{"formula": "H-terminated Si(100)-(2×1) (one H per dimer atom)", "case": "band of the wag of CH2 bonded to C and N (mixed with the umbrella of CH3 bonded to C; one mode per cell) at the reacting site after the step Si-H* + Hf(NEtMe)4 → Si-NEtMe* + HfH(NEtMe)3, A_cell = 1.2 nm²", "xc": "rev-vdW-DF2", "remark": "the product may have lower forms", "ω_harm [1/cm]": 1338}
{"formula": "single gas-phase pair of neutral B and Te atoms", "case": "lowest potential curve found, separated-atom asymptote set to zero", "xc": "scalar-relativistic PBE0", "remark": "not checked against measurements", "V(r = 1.6 Å) [eV]": -1.352, "V(r = 1.8 Å) [eV]": -3.696}
{"formula": "Mo2N", "sg": "I41/amd", "case": "randomly placed Cl atoms on N sites, 6.2 per 100 lattice sites, or 19% of the N sites", "xc": "r²SCAN on PBEsol geometries", "remark": "the perfect host distorts too; even the perfect host changes shape in PBEsol, so it may not keep this structure; a cell changed shape, which a film might not allow; not fully relaxed", "approximate percentage of the projected density of states at E_F on Mo atoms [%]": 96, "approximate percentage of the projected density of states at E_F on N atoms [%]": 4, "approximate percentage of the projected density of states at E_F on Cl atoms [%]": 1}
{"formula": "3R-stacked bilayer MoS2 (AbA BcB)", "case": "P = 1 GPa along the layer normal, ABC notation starting at the bottom, uppercase for anion sites", "xc": "HSE06 on r²SCAN+rVV10 geometries", "remark": "not checked against measurements", "VBM at Γ relative to the vacuum level above [eV]": -5.900, "layer-projected weight of the valence band maximum (VBM) on layer 1 from the bottom [%]": 47, "layer-projected weight of the valence band maximum (VBM) on layer 2 from the bottom [%]": 53, "energy of the conduction band bottom at K with the top-side vacuum level set to zero [eV]": -4.293, "wavefunction weight on layer 1 from the bottom at the conduction band edge E_c [%]": 100, "wavefunction weight on layer 2 from the bottom at the conduction band edge E_c [%]": 0.00}
{"formula": "gas-phase ion-pair formation e⁻ + AlMe2(iBu) → AlMe2⁻ + iBu⁺ (rearranged) + e⁻", "xc": "PBE0-D3(BJ)//ωB97X-D3(BJ)", "remark": "not checked against measurements", "thermochemical threshold at 0 K [eV]": 8.85}
{"formula": "amorphous In-Ga-Zn oxide (In:Ga:Zn = 2:2:1)", "case": "In atom (bonded to 5 O; to 6 O without the defect; 3.06 Å from the defect) at interstitial H (charge +1; as a hydroxyl; nearest metals Ga at 2.4 Å, Ga at 2.4 Å, In at 2.9 Å, In at 3.1 Å and Ga at 3.1 Å)", "xc": "LAK on r²SCAN geometries", "remark": "such values missed their lab check, which had only other elements; a learned potential made the glass", "nuclear quadrupole interaction constant C_Q(¹¹⁵In) [MHz]": 162}
{"formula": "short-circuited CoAl/PbTiO3/CoAl (001) heterostructure with Co-terminated CoAl and with PbTiO3 in the tetragonal P4mm phase", "case": "t_FE = 17 cation layers, TiO2-terminated, CoAl (CsCl type) strained to the FE lattice, sharp interfaces, single domain", "xc": "LDA on r²SCAN+rVV10 geometries", "remark": "the same calculation in HSE06 missed its lab check; carriers spilled into the film in r2SCAN+rVV10, so barriers and fields reflect a pinned band edge, not the interface", "electron barrier height for polarization directed away from the interface [eV]": 0.65, "electron SBH at the interface on the head side of the polarization vector [eV]": -0.30, "Φ_p (P pointing away from the interface) [eV]": 0.94, "hole SBH at the interface on the head side of the polarization vector [eV]": 1.90}
{"formula": "m-HfO2 (P21/c) with Si on 6.25% of cation sites, layered dopant ordering in contiguous cation planes normal to the polar-phase c axis", "case": "fully relaxed Hf30Si2O64 supercell", "xc": "r²SCAN+rVV10", "mean q_B(Si) [e]": 3.29, "mean q_B(Hf) [e]": 2.72, "mean q_B(O) [e]": -1.38}
{"formula": "In-Ga-Zn oxide (amorphous, 1:1:4 metal atomic ratio)", "case": "Zn atom (bonded to 3 O; to 4 O without the defect; 1.91 Å from the defect) at an O vacancy (charge 0; the missing O was bonded to 4 Zn; nearest metals Zn at 1.5 Å, Zn at 1.8 Å, Zn at 1.9 Å, Zn at 2.8 Å and Zn at 3.3 Å)", "xc": "DFT (r2SCAN)", "remark": "not checked against measurements; a learned potential made the glass; with the core hole its sign may differ", "initial-state Zn 1s core-level binding energy shift relative to the Zn average in the defect-free film [eV]": 0.86, "Zn 1s binding energy shift in the initial-state approximation, relative to the same atom without the defect [eV]": 0.90}
{"formula": "clean Cu(111) surface", "case": "bis(ethylcyclopentadienyl)ruthenium adsorbed on a full inhibitor layer of 1,3-dimethylimidazol-2-ylidene (bound by IMe → C5H7N2* + ½ H2; 3.4 per nm²), slab cell with a surface area of 1.48 nm²", "xc": "transition-state theory on rev-vdW-DF2//r²SCAN+rVV10", "remark": "not checked against measurements; with estimated vibrations", "log10 of the rate constant for non-dissociative desorption in s⁻¹ at 150 °C": 12.3}
{"formula": "the gas-phase ion-pair formation e⁻ + TaH2Cl3 → TaH2Cl2⁺ + Cl⁻ + e⁻", "xc": "r²SCAN-D4//ωB97X-D3(BJ)", "remark": "not checked against measurements", "thermochemical threshold at 0 K [eV]": 8.41}
{"formula": "Sn on Ge's site in free-standing monolayer GeS (puckered)", "xc": "hybrid DFT (HSE06)", "remark": "such sites, shapes and spins missed their lab check", "net spin magnetic moment (q = 0) [μ_B]": 0.0, "d_min(Sn–S) in charge state 0 [Å]": 2.60, "atomic charge of Sn by Bader partitioning, total charge 0 [e]": 1.05, "net spin magnetic moment (q = -1) [μ_B]": 1, "d_min(Sn–S) in charge state -1 [Å]": 2.57, "atomic charge of Sn by Bader partitioning, total charge -1 [e]": 1.03}
{"formula": "gas-phase dissociative ionization e⁻ + AlMePh → AlPh⁺ + CH3 + 2 e⁻", "xc": "PBE0-D3(BJ)//ωB97X-D3(BJ)", "remark": "not checked against measurements", "thermochemical threshold at 0 K [eV]": 9.40}
{"formula": "SiCl3CH3(ads) → SiCl2CH3(ads) + Cl(ads) on CoSi(100) with mixed Co/Si termination", "xc": "optB88-vdW//rev-vdW-DF2", "remark": "the same calculation in rev-vdW-DF2 missed its lab check; DFT didn't follow the whole path", "E_TS − E(gas-phase reactant) [eV]": -0.41}
{"formula": "gas-phase reaction [BH2Et]2 → 2 BH2Et", "xc": "a collision-limit estimate on CCSD(T)//PBE0-D3(BJ)", "remark": "not checked against measurements", "common logarithm of an upper bound on the high-pressure-limit rate constant in s⁻¹ at 200 °C": 5.5, "common logarithm of an upper bound on the high-pressure-limit rate constant in s⁻¹ at 300 °C": 8.1, "common logarithm of an upper bound on the high-pressure-limit rate constant in s⁻¹ at 400 °C": 9.9}
{"formula": "polar orthorhombic Hf0.5Zr0.5O2 (space group 29) with cation-site In at 18.8% and compensating O vacancies on 4.69% of the O sublattice", "case": "zero stress, single Hf13Zr13In6O61 SQS, single domain, axis 1 ∥ long axis, axis 3 ∥ P (fluorite reference)", "xc": "DFT (PBEsol)", "remark": "not checked against measurements; the polar phase is strongly distorted; a more distorted form of the stress-free polar phase is lower", "piezoelectric stress coefficient e33 [C m⁻²]": -0.49, "piezoelectric stress coefficient e31 [C m⁻²]": -0.29, "piezoelectric stress coefficient e32 [C m⁻²]": -0.82, "piezoelectric stress coefficient e15 [C m⁻²]": -0.02, "piezoelectric stress coefficient e24 [C m⁻²]": 0.66}
{"formula": "gas-phase reaction Sn(NEt2)4 + H2O → Sn(NEt2)3(OH) + HNEt2", "xc": "transition-state theory on r²SCAN-D4//PBE0-D3(BJ)", "remark": "not checked against measurements; the barrier from the reactants' complex may be much higher", "log10 of the rate per molecule in s⁻¹ at a co-reactant partial pressure of 100 Pa and 200 °C": 2.9, "log10 of the rate per molecule in s⁻¹ at a co-reactant partial pressure of 100 Pa and 300 °C": 2.8, "log10 of the rate per molecule in s⁻¹ at a co-reactant partial pressure of 100 Pa and 400 °C": 2.7}
{"formula": "hexagonal tantalum diboride", "sg": "P6/mmm", "case": "Co(Ta) defect", "xc": "optB86b-vdW on r²SCAN geometries", "remark": "not checked against measurements", "dissolution energy of Co with elemental bulk Co and Ta as reference states [eV]": 1.02}
{"formula": "the reaction CH3CH2CH2C* → CH3CH2CHC* + H* on Al-terminated θ-CuAl2(001)", "xc": "harmonic transition-state theory on r²SCAN+rVV10//rev-vdW-DF2", "remark": "the same calculation in rev-vdW-DF2 missed its lab check on barriers; the surface itself rearranges", "log10 of the rate constant of the forward reaction in s⁻¹ at 200 °C": 1.5, "log10 of the rate constant of the forward reaction in s⁻¹ at 300 °C": 3.5, "log10 of the rate constant of the forward reaction in s⁻¹ at 400 °C": 5.0, "lg(k_rev/s⁻¹) at 300 °C, site-normalised, unit coverages": 7.5}
{"formula": "the reaction CH* → C* + H* on Ru(0001)", "xc": "RPBE//rev-vdW-DF2", "activation energy from the adsorbed reactant [eV]": 0.90}
{"formula": "Si-substituted wurtzite ZnO (cation-site fraction 2.08%) with compensating cation vacancies (cation-site fraction 2.08%)", "case": "σ = 0, monodomain, single SQS configuration, Zn46SiO48", "xc": "hybrid DFT (HSE06)", "remark": "not checked against measurements", "elastic constant C11 [GPa]": 199, "elastic constant C12 [GPa]": 111, "elastic constant C13 [GPa]": 96, "elastic constant C33 [GPa]": 206, "elastic constant C44 [GPa]": 42}
{"formula": "an isolated pair of neutral Ag and Os atoms", "case": "lowest electronic state found, relative to the separate atoms", "xc": "scalar-relativistic r²SCAN", "remark": "not checked against measurements", "V(r = 0.4 Å) [eV]": 7974.3, "V(r = 0.45 Å) [eV]": 5514.2, "V(r = 0.5 Å) [eV]": 3916.8, "V(r = 0.6 Å) [eV]": 2130.4, "V(r = 0.7 Å) [eV]": 1220.1, "V(r = 0.8 Å) [eV]": 710.3}
{"formula": "cation–anion codoped Pca2₁ Hf0.5Zr0.5O2 (Ga on 3.12% of cation sites, F on 1.56% of anion sites)", "case": "stress-free, one SQS (Zr16Hf15GaO63F), homogeneous switching, polar layers become spacers and spacers become polar", "xc": "r²SCAN+rVV10", "remark": "not checked against measurements", "energy of the switched state relative to the initial state, with the dopant sites unchanged [meV per formula unit]": 15.1, "P_sp (half the switching charge along c) [μC/cm²]": 50.7}
{"formula": "F-loss channel forming CHFI⁻ in DEA to gaseous CHF2I", "xc": "PBE0-D3(BJ)//ωB97X-D3(BJ)", "remark": "not checked against measurements", "thermochemical threshold at 0 K [eV]": 3.45}